gaseous CoCp(PMe3), name: (cyclopentadienyl)(trimethylphosphine)cobalt by ωB97M-V//ωB97X-D3(BJ) → Co 3d share of the orbital emptied by vertical ionization 93 %, C 2p share of the orbital emptied by vertical ionization 5 %, root-mean-square radius of the orbital emptied by vertical ionization 0.9 Å